initially bare tetragonal SrTiO3(001), SrO-ended, after adsorbing 7.4 HF per nm², 1.21 nm² cell by r2SCAN+rVV10 (remark: a rebuilt layer, which a real surface needn't reach; from a provisional projection) → mean F-Sr ICOHP for added fluorine bonded to 2 Sr -1.00 eV, mean fluorine–strontium bond order (ICOBI) for added fluorine bound to 2 Sr 0.11